- Ca3Mg9Ag2 in Immm: DFT-r2SCAN density of states at the Fermi level 0.53 per eV per atom
- Pd7SbAs2 in #139: DFT-r2SCAN density of states at the Fermi level 0.51 per eV per atom
- TiSb in #198: DFT-r2SCAN density of states at the Fermi level 0.53 per eV per atom
- Ca2Pd7Si4 in #31: DFT-r2SCAN density of states at the Fermi level 0.33 per eV per atom
- RhPd3Zn4 in #47: DFT-r2SCAN density of states at the Fermi level 0.17 per eV per atom
- HfTa5Mn4 in #123: DFT-r2SCAN density of states at the Fermi level 0.50 per eV per atom
- L10 PtZn in #123: DFT-r2SCAN density of states at the Fermi level 0.29 per eV per atom
- Mg5Rh6P in #71: DFT-r2SCAN density of states at the Fermi level 0.30 per eV per atom
- Sr2LaAl2O7 in #139: DFT-r2SCAN density of states at the Fermi level 0.46 per eV per atom
- Ca2CuHfSe5 in #36: DFT-r2SCAN density of states at the Fermi level 0.34 per eV per atom
- LaPd2Zn3 in #191: DFT-r2SCAN density of states at the Fermi level 0.64 per eV per atom
- Ca3CuAg2 in #62: DFT-r2SCAN density of states at the Fermi level 0.38 per eV per atom
- HfCo3Si2 in P6/mmm: DFT-r2SCAN density of states at the Fermi level 0.42 per eV per atom
- Sr3Ge4Si2 in #12: DFT-r2SCAN density of states at the Fermi level 0.33 per eV per atom
- Cu2AsSe3 in #43: DFT-r2SCAN density of states at the Fermi level 0.61 per eV per atom
- La5In2Si in #55: DFT-r2SCAN density of states at the Fermi level 0.79 per eV per atom
- Sr2Au4GaSn3 in P-4m2: DFT-r2SCAN density of states at the Fermi level 0.39 per eV per atom
- CaRhGe in #14: DFT-r2SCAN density of states at the Fermi level 0.32 per eV per atom
- Zr6PtAs2 in #189: DFT-r2SCAN density of states at the Fermi level 0.63 per eV per atom
- Y2MnGe3 in Pmm2: DFT-r2SCAN density of states at the Fermi level 0.47 per eV per atom
- YGeSb in Cmcm: DFT-r2SCAN density of states at the Fermi level 0.25 per eV per atom
- La2Au2Sb in #127: r2SCAN+rVV10 density of states at the Fermi level 0.44 per eV per atom
- Mg3Pd2Ag2 in #12: DFT-r2SCAN density of states at the Fermi level 0.27 per eV per atom
- HfTiGe in #139: DFT-r2SCAN density of states at the Fermi level 0.52 per eV per atom
- MgZn2Al in P4/mmm: DFT-r2SCAN density of states at the Fermi level 0.29 per eV per atom
- La6MgCu2 in #71: DFT-r2SCAN density of states at the Fermi level 1.07 per eV per atom
- Tl2Pd2US4 in C2/m: DFT-r2SCAN density of states at the Fermi level 0.20 per eV per atom
- LaMg2GaSn in #107: DFT-r2SCAN density of states at the Fermi level 0.61 per eV per atom
- ZrNb4S8 in #194: DFT-r2SCAN density of states at the Fermi level 0.050 per eV per atom
- CaYNi4In2 in #25: DFT-r2SCAN density of states at the Fermi level 0.70 per eV per atom
- Ca8AgSn2 in C2/m: DFT-r2SCAN density of states at the Fermi level 0.49 per eV per atom
- Ir2AuSn4 in #166: DFT-r2SCAN density of states at the Fermi level 0.36 per eV per atom